- La2Ag3InGa4 (P-4m2), (112) surface, ending in Ag over Ga: r2SCAN tensile surface stress averaged over directions 1.0 N/m
- Sr2SeS(100) surface (P4/mmm), outermost layer half a layer of SrS, subsurface SrSe: r2SCAN+rVV10 tensile surface stress averaged over directions 0.4 N/m
- SrRu3O9 (P21/m), (021) surface, ending in half a plane of O over O, O, Ru2O, 3 O, O, SrO, 2 Ru, SrO, O, 3 O, Ru2O, O, O, 2 O and O: r2SCAN tensile surface stress averaged over directions -0.2 N/m
- TbIr4B4(100) surface (P42/n), outermost layer half a layer of Tb, subsurface Ir: r2SCAN tensile surface stress averaged over directions -0.2 N/m